Calculated properties

| crystal | symmetry | functional | result |
|---|---|---|---|
| W4Rh | I4/mmm | BEEF-vdW | formation energy 0.2 eV per atom |
| AlAsSnSe | P3m1 | PBEsol | hole mass (harmonic mean over directions) 0.303 m_e |